Simulation summary

monoclinic K3PtO4(11-1) slab [C2/m]
functional: r²SCAN
surface energy σ: 0.2 J/m2

tetragonal TaIr5Zn2(001) slab [I4/mmm], sites: 2
functional: RPA, on RPBE's structures
RPA adsorption energy of CO: -1.36 eV

tetragonal SrNd2Ga2O7(001) slab [P4_2/mnm]
functional: r²SCAN
surface energy σ: 1.1 J/m2

CaCeAlGeO6 [R3]
functional: r2SCAN+U
remark: the magnetic order is undecided
net magnetization: 0.1 μ_B/atom